First-principles data

Task: estimate the r2SCAN+rVV10 result for the reaction H2 → H* + H* on clean NiAl(110) surface (A = 0.92 nm² per cell).
Answer: H-H distance at the transition state, for a bond that the reaction breaks 1.21 angstrom, lower bound on the imaginary frequency along the reaction coordinate at the transition state 914 cm⁻¹ and ΔE_ZPE of the transition state with respect to the isolated reactants 0.02 eV

Task: estimate the r2SCAN+rVV10 result for the reaction H* + H* → H2(g) (recombinative desorption) at the two atoms of one dimer (Ge-H and Ge-H) on Si0.75Ge0.25(001)-2×1 with H surface coverage, in-plane lattice constant fixed to that of Si (ε = −1.0%) (A = 2.36 nm² per surface cell) (remark: one random arrangement of the alloy).
Answer: TS distance between the two H atoms that become bonded 1.04 angstrom, TS bond length of the shorter of the two Ge–H bonds that are cleaved 1.72 angstrom, TS bond length of the longer of the two Ge–H bonds that are cleaved 2.02 angstrom and lower-bound estimate of the transition structure's imaginary frequency 1149 cm⁻¹

Q: What does r2SCAN+rVV10 give for the reaction GeH3* + H* → GeH2* + H2(g) (elimination from an adsorbed fragment; the group's H leaves with the other site's H) at two bonded surface atoms (Ge-GeH3 and Ge-H) on otherwise H-covered Si(110) (1.25 nm² cell)?
A: The TS distance between the two H atoms that become bonded is 0.81 angstrom, the TS bond length of the shorter of the two Ge–H bonds that are cleaved is 2.16 angstrom, the TS bond length of the longer of the two Ge–H bonds that are cleaved is 2.29 angstrom and the lower-bound estimate of the transition structure's imaginary frequency is 163 cm⁻¹.

Q: What does r2SCAN+rVV10 give for the reaction O-H* + SiH3Me → O-SiH2Me* + H2 (SiH3Me = methylsilane) on methylated a-SiO2 slab modeling SiOCH, bearing 2.8 Si-CH3 groups and 1.4 OH groups per nm² (A = 1.45 nm² per cell) (remark: one patch of a glass that a learned potential made; the slab may have a lower form)?
A: The H-H separation at the saddle point (bond formed in the reaction) is 1.18 angstrom, the d_TS(Si–O) of the bond formed in the reaction is 1.93 angstrom, the O–H separation at the saddle point for the bond that breaks is 1.10 angstrom, the Si–H separation at the saddle point for the bond that breaks is 1.70 angstrom, the lower bound on the imaginary frequency along the reaction coordinate at the transition state is 1007 cm⁻¹ and the ΔE_ZPE of the transition state with respect to the isolated reactants is -0.05 eV.